We ran rev-vdW-DF2 with HSE06 band edges on the Pd_Si defect in 3C-SiC in F-43m (with the pure elements as reservoirs) (remark: not checked against measurements) and found that its formation energy with Fermi level in mid gap is 5.25 eV and its most stable charge with Fermi level in mid gap is 1 e.
When interstitial C paired with Rh substituting for Cu in Cu in Fm-3m (108-site supercell, 1.87 Å apart, sharing 4 host neighbours, C beside 5 Cu) is calculated with RPBE on rescaled r2SCAN geometries (remark: not checked against measurements), the binding energy (positive if they attract) is 0.553 eV.
When gaseous MoCpMe2 (name: (cyclopentadienyl)dimethylmolybdenum) is calculated with ωB97M-V//ωB97X-D3(BJ) (remark: a ground state's spin is unsure), the electronic energy of the doublet relative to the quartet is 0.04 eV.
We ran r²SCAN on O at the coincidence interface of Cu(111) with Ta-terminated trigonal Ta2N(0001) (one solute atom per 0.72 nm², matched at 13:9 surface cells, rotated by 13.9°, Ta2N strained by -1.2% and -1.2%) (remark: not checked against measurements; an idealized interface, with no sites tried inside the Ta2N; the conductor would break within itself first) and found that its free-surface segregation energy from an interstitial site in bulk Cu (negative if bound) (solute on the Cu fracture surface) is -1.87 eV.
When gaseous Mo(O)Et⁻ (triplet, anion of: ethyloxomolybdenum) is calculated with PBE0-D3(BJ)//ωB97X-D3(BJ) (remark: the singlet is spin-contaminated, so the true gap is probably about twice this; a ground state's spin is unsure), the electronic energy of the singlet relative to the triplet is 0.24 eV.
We ran GGA-PBEsol on antipolar orthorhombic (Pbca) Hf0.5Zr0.5O2 doped with 18.8 cat.% Bi, charge-compensated by oxygen vacancies on 4.69% of the O sites (stress-free, one quasi-random Hf13Zr13Bi6O61 cell) (remark: not checked against measurements) and found that its energy relative to the polar Pca21 phase is 8.0 meV per formula unit.
When an inhibitor layer of CF3C2H4SH (bound by CF3C2H4SH → C3H4SF3* + ½ H2) on bare (0001) face of ruthenium (1.57 nm² cell) is calculated with RPBE//r2SCAN+rVV10 (remark: r2SCAN+rVV10 missed its lab check on layers' densities and losses), the saturation coverage (until sites run out or further molecules gain over 2.0 eV less than the first) is 4.4 molecules per nm².
We ran PBEsol on r2SCAN geometries on a recoiling N atom in Si3N4 (β-Si3N4 structure, off the threefold axes, bonded to 3 Si, 182-atom cell at 0 K, kicked about 3° off [10-10], 74° from pointing at a bonded neighbour, on a line that passes 0.2 Å from the N atom 4.2 Å ahead, one trajectory after a recoil of 20.6 eV) (remark: not checked against measurements) and found that its potential energy over the perfect crystal's (at the trajectory's highest frame) is 16.19 eV.